| compound | system | functional | remark | electronic energy of the third transition state relative to the separated reactants (P-O forms, Ga-P breaks, O-O breaks and H transfer) [kJ/mol] |
|---|---|---|---|---|
| oxidation of Ga(OH)₂(H₂O)-PH₂ (cluster representation of GaP) at its Ga–P bond by the aqueous H₂O₂/H₃O⁺ system | 1 mol dm⁻³ preassociated etchant, 3 further water molecules treated explicitly, oxidation in more than one elementary step | ωB97M-V/SMD//B3LYP-D4 | this method missed its lab check; probably too high, as this functional overestimates saddles with a long O-O bond; includes the metal's uptake of water; the metal may hold too few waters | 9.9 |